First-principles data

compound	symmetry	case	functional	remark	result
neutral hydrolysis of the Si–O bond in SiF3-OPO(OH)2 (a cluster model of phosphosilicate glass) in aqueous solution	-	in neat water with 3 additional explicit waters, associative route	ωB97M-V/C-PCM//B3LYP-D4	this method missed its lab check	Gibbs energy barrier at 25 °C (largest rise from the reactants or any minimum reached first) 19.1 kJ/mol; log10 of the Eyring rate per bond in s⁻¹ (25 °C, in pure water) 9.4
the gas-phase protolysis Ga(C2H5)3 + PH3 → Ga(C2H5)2(PH2) + C2H6	-	-	PBE0-D3(BJ)//ωB97X-D3(BJ)	-	reaction enthalpy at 298 K -75.4 kJ/mol
Ru	P6_3/mmc, No. 194	off-center O on Ru's site	r²SCAN	not checked against measurements	formation energy relative to that of O's most stable site 0.30 eV
w-AlN	-	Sc_Al-B_Al pair, most stable configuration of each charge state	r²SCAN	not checked against measurements	relaxation volume (charge 0) -3.3 Å³; slope of the formation energy with tensile biaxial strain in the (001) plane (charge 0) 16 meV/%; slope of the formation energy with tensile strain under uniaxial stress along [100] (charge 0, minimum over orientations) -10 meV/%; slope of the formation energy with tensile strain under uniaxial stress along [100] (charge 0, maximum over orientations) 17 meV/%
hydroxylated α-Al2O3(0001) surface with 15.3 bridging OH groups per nm²	-	band of the Al-O stretch of OH bonded to two Al (4 modes per cell) at the reacting site after the step O-H* + MoOCl4 → O-MoOCl3* + HCl, lateral cell size 1.4 nm²	r2SCAN+rVV10	such values missed their lab check in r2SCAN+rVV10; the product may have lower forms; less sure, as it couples to atoms that were held	harmonic wavenumber of the band's lowest mode 669 cm-1; harmonic wavenumber of the band's highest mode 723 cm-1; harmonic wavenumber (as seen by a field normal to the surface) 696 cm-1; harmonic wavenumber (as seen by a field parallel to the surface) 689 cm-1
amorphous phase of In-Ga-Zn-O with 2:3:1 cation stoichiometry	-	O atom (bonded to 2 In and 1 Zn; 2.76 Å from the defect) at interstitial H (charge +1; as a hydroxyl; nearest metals Zn at 2.5 Å, Ga at 2.6 Å, In at 2.6 Å, In at 2.7 Å and In at 2.7 Å)	HSE06 on r2SCAN geometries	such values missed their lab check; a learned potential made the glass	quadrupole coupling C_Q of ¹⁷O 5.54 MHz
wurtzite ZnO	P63mc	Li on Zn's site next to a vacancy of Zn, charge -1, spin 1, about C1 symmetry	HSE06	-	net spin on all the Li atoms 0.00 electrons; net spin on all the O atoms 1.98 electrons; net spin on all the Zn atoms 0.03 electrons
Si2N2O on Si(001)	-	O atom (bonded to 2 Si at 1.59 to 1.60 Å with an angle of 120°; 3.8 Å from the defect's centre; 4.0 Å into the amorphous Si2N2O from the interface) at an N vacancy (charge +1; 0.7 Å into the amorphous Si2N2O from the interface) in a stack	HSE06	one small model of the interface; atoms move off their sites	intrinsic-atomic-orbital (IAO) charge of O (ground state) -0.91 e
HfZrO4	Pc, No. 7	Cr_Hf defect, total spin moment of 3 μB in the -1 charge state and 4 μB in the -2 charge state	r²SCAN	-	mass-weighted displacement ΔQ between the charge states (-1/-2) 2.53 amu^½ Å; largest displacement of an atom between the charge states (-1/-2) 0.32 Å
BCl3 on Ge(100)-(2×1) where every dimer carries one SH on one atom and one H on the other, the SH always on the same side of the row	-	adsorbed as the whole molecule, 0.78 per square nanometre	RPBE-D3//r2SCAN+rVV10	not checked against measurements	adsorption energy (negative if bound) -0.44 eV
amorphous In-Ga-Zn oxide (In:Ga:Zn = 2:1:3)	-	O atom (neighbours Zn at 1.94 Å (which has 4 O), Zn at 2.03 Å (4 O), In at 2.10 Å (6 O), Zn at 2.13 Å (4 O)), defect-free, quenched sample 2, 1 eV broadening, energy scale calibrated to ZnO's measured peak	LAK with a full core hole on r2SCAN geometries	not checked against measurements; a learned potential made the glass	peak cross-section of the O K-edge absorption (1st of 2 peaks) 1.08 Mb; peak cross-section of the O K-edge absorption (2nd of 2 peaks) 0.41 Mb
hydroxylated monoclinic HfO2(-111), with 2.3 terminal OH, 2.3 bridging OH and 2.3 H2O per nm²	-	C atom (in C6H19HfN3; bonded to 3 H and N; C-N 1.47 Å; one of 2 alike) of reacted Hf(NMe2)4 (split into C6H19HfN3 (with H from the slab, on Hf and O) and C2H7N (with H from the slab, with no bond to the surface)), coverage 0.76 per nm²	r2SCAN+rVV10	other products may be lower	shortest bond length C-H 1.09 Å; longest bond length C-H 1.10 Å; height above the adsorbate-free surface's top heavy atom 3.1 Å